DFT results

orthorhombic NiO3Ra in Cmc21 | Boltzmann equation in r²SCAN+U | off-diagonal share of the phonon thermal conductivity at 300 K in an r2SCAN+U BTE calculation: 12.00 % | mean fractional phonon linewidth ⟨Γ/ω⟩ at T = 300 K from r²SCAN+U: 5.0 %
triclinic O8TiV3 in P1 | Boltzmann equation in r²SCAN+U | off-diagonal share of the phonon thermal conductivity at 300 K in an r2SCAN+U BTE calculation: 9.56 % | mean phonon Γ/ω at 300 K (r2SCAN+U BTE): 1.82 %
monoclinic CuO5Ti2 in C2/c | Boltzmann equation in r²SCAN+U | off-diagonal share of the phonon thermal conductivity at 300 K in an r2SCAN+U BTE calculation: 15.25 % | mean fractional phonon linewidth ⟨Γ/ω⟩ at T = 300 K from r²SCAN+U: 3.0 %
perovskite CaMnO3 in Pnma | Boltzmann equation in r²SCAN+U | off-diagonal share of the phonon thermal conductivity at 300 K in an r2SCAN+U BTE calculation: 7.58 % | mean phonon Γ/ω at 300 K (r2SCAN+U BTE): 1.63 %
DyCoO3 in Pnma | Boltzmann equation in r²SCAN+U | off-diagonal share of the phonon thermal conductivity at 300 K in an r2SCAN+U BTE calculation: 3.00 % | κL,max/κL,min (r2SCAN+U, 300 K): 1 | r2SCAN+U phonon thermal conductivity at 300 K in the direction of poorest heat conduction: 10.25 W m-1 K-1 | mean fractional phonon linewidth ⟨Γ/ω⟩ at T = 300 K from r²SCAN+U: 1.4 % | orientation-averaged phonon thermal conductivity at T = 300 K from r²SCAN+U Boltzmann transport calculations: 10.34 W m-1 K-1
monoclinic Ca2FeO12Si4Zn in C2 | Boltzmann equation in r²SCAN+U | off-diagonal share of the phonon thermal conductivity at 300 K in an r2SCAN+U BTE calculation: 16.02 % | mean fractional phonon linewidth ⟨Γ/ω⟩ at T = 300 K from r²SCAN+U: 2.2 %
LiCo(PO4)F in P-1 | Boltzmann equation in r²SCAN+U | off-diagonal share of the phonon thermal conductivity at 300 K in an r2SCAN+U BTE calculation: 11.56 % | mean phonon Γ/ω at 300 K (r2SCAN+U BTE): 3.01 %
orthorhombic Cr3Fe2O12 in Pbcn | Boltzmann equation in r²SCAN+U | off-diagonal share of the phonon thermal conductivity at 300 K in an r2SCAN+U BTE calculation: 15.00 % | mean phonon Γ/ω at 300 K (r2SCAN+U BTE): 2.00 %
V2WO6 in P42/mnm | Boltzmann equation in r²SCAN+U | off-diagonal share of the phonon thermal conductivity at 300 K in an r2SCAN+U BTE calculation: 5.60 % | mean phonon Γ/ω at 300 K (r2SCAN+U BTE): 1.88 %
monoclinic Nd3Ni2O9Ta in P21/c | Boltzmann equation in r²SCAN+U | off-diagonal share of the phonon thermal conductivity at 300 K in an r2SCAN+U BTE calculation: 18.65 %
orthorhombic GeMnO6Sn in Pna21 | Boltzmann equation in r²SCAN+U | off-diagonal share of the phonon thermal conductivity at 300 K in an r2SCAN+U BTE calculation: 2.73 % | mean phonon Γ/ω at 300 K (r2SCAN+U BTE): 0.81 %
hexagonal Mo3O8Zn2 in P63mc | Boltzmann equation in r²SCAN+U | off-diagonal share of the phonon thermal conductivity at 300 K in an r2SCAN+U BTE calculation: 3.37 % | ratio of maximum to minimum directional lattice thermal conductivity at 300 K from the Boltzmann transport equation with r2SCAN+U: 1.60 | lattice thermal conductivity along the least conductive direction at 300 K (BTE, r2SCAN+U): 7.12 W m-1 K-1 | mean fractional phonon linewidth ⟨Γ/ω⟩ at T = 300 K from r²SCAN+U: 1.3 % | average κ_lat (r2SCAN+U, 300 K): 9.95 W m-1 K-1
K2Ti4O9 in P21/m | Boltzmann equation in r²SCAN+U | off-diagonal share of the phonon thermal conductivity at 300 K in an r2SCAN+U BTE calculation: 18.00 % | ratio of maximum to minimum directional lattice thermal conductivity at 300 K from the Boltzmann transport equation with r2SCAN+U: 4.42 | lattice thermal conductivity along the least conductive direction at 300 K (BTE, r2SCAN+U): 1.19 W m-1 K-1 | mean phonon Γ/ω at 300 K (r2SCAN+U BTE): 2.60 % | average κ_lat (r2SCAN+U, 300 K): 3.10 W m-1 K-1
orthorhombic Al2MnO4 in Pnma | Boltzmann equation in r²SCAN+U | off-diagonal share of the phonon thermal conductivity at 300 K in an r2SCAN+U BTE calculation: 6.38 % | mean phonon Γ/ω at 300 K (r2SCAN+U BTE): 1.55 %
orthorhombic O6Pt2Ti in Pbcn | Boltzmann equation in r²SCAN+U | off-diagonal share of the phonon thermal conductivity at 300 K in an r2SCAN+U BTE calculation: 1.50 % | ratio of maximum to minimum directional lattice thermal conductivity at 300 K from the Boltzmann transport equation with r2SCAN+U: 2.04 | lattice thermal conductivity along the least conductive direction at 300 K (BTE, r2SCAN+U): 15.11 W m-1 K-1 | mean phonon Γ/ω at 300 K (r2SCAN+U BTE): 0.87 % | orientation-averaged phonon thermal conductivity at T = 300 K from r²SCAN+U Boltzmann transport calculations: 23.52 W m-1 K-1
rhombohedral AlF6Mo in R32 | Boltzmann equation in r²SCAN+U+rVV10 | off-diagonal share of the phonon thermal conductivity at 300 K in an r2SCAN+U BTE calculation: 6.92 % | mean phonon Γ/ω at 300 K (r2SCAN+U BTE): 1.71 %
monoclinic F4MgMn in P2/c | Boltzmann equation in r²SCAN+U | off-diagonal share of the phonon thermal conductivity at 300 K in an r2SCAN+U BTE calculation: 8.53 % | mean phonon Γ/ω at 300 K (r2SCAN+U BTE): 2.15 %
O1-NiO2 in P-3m1 | Boltzmann equation in r²SCAN+U+rVV10 | off-diagonal share of the phonon thermal conductivity at 300 K in an r2SCAN+U BTE calculation: 0.06 % | lattice thermal conductivity along the least conductive direction at 300 K (BTE, r2SCAN+U): 5.38 W m-1 K-1 | ratio of maximum to minimum directional lattice thermal conductivity at 300 K from the Boltzmann transport equation with r2SCAN+U: 77.41 | mean phonon Γ/ω at 300 K (r2SCAN+U BTE): 0.17 % | orientation-averaged phonon thermal conductivity at T = 300 K from r²SCAN+U Boltzmann transport calculations: 279.42 W m-1 K-1
SmMoO3 in R-3 | Boltzmann equation in r²SCAN+U | off-diagonal share of the phonon thermal conductivity at 300 K in an r2SCAN+U BTE calculation: 4.00 % | mean fractional phonon linewidth ⟨Γ/ω⟩ at T = 300 K from r²SCAN+U: 2.0 %
tetragonal GeO4V in I41md | Boltzmann equation in r²SCAN+U | off-diagonal share of the phonon thermal conductivity at 300 K in an r2SCAN+U BTE calculation: 3.48 % | mean fractional phonon linewidth ⟨Γ/ω⟩ at T = 300 K from r²SCAN+U: 1.5 %
orthorhombic B4NiO7 in Ama2 | Boltzmann equation in r²SCAN+U | off-diagonal share of the phonon thermal conductivity at 300 K in an r2SCAN+U BTE calculation: 2.52 % | mean phonon Γ/ω at 300 K (r2SCAN+U BTE): 0.72 %
monoclinic CuHg3O4 in C2/c | Boltzmann equation in r²SCAN+U | off-diagonal share of the phonon thermal conductivity at 300 K in an r2SCAN+U BTE calculation: 8.00 % | mean phonon Γ/ω at 300 K (r2SCAN+U BTE): 2.50 %
tenorite (CuO) | Boltzmann equation in r²SCAN+U | off-diagonal share of the phonon thermal conductivity at 300 K in an r2SCAN+U BTE calculation: 0.39 % | mean phonon Γ/ω at 300 K (r2SCAN+U BTE): 0.87 %